DFT results

Formula	Space group	Method	Remark	BaSnO3–BaZrO3 mixing energy (Pm-3m endmembers as reference) [meV per atom]
cubic Ba2ZrSnO6 (barium zirconium tin oxide)	#225	HSE	doubtful: the cell and its end members may not have kept one structure	-23.70